First-principles data

a single Co adatom on Ru(0001) with Bi in a quarter of its top layer; r2SCAN+rVV10 (remark: this method missed its lab check on metal adatoms; the adatom is metastable, as it's lower once it enters or rearranges the surface; the slab's magnetism may be an artefact; the clean slab's structure differs between functionals; the added element's arrangement is assumed); E_ads (vs. isolated atom, negative = bound): -3.560 eV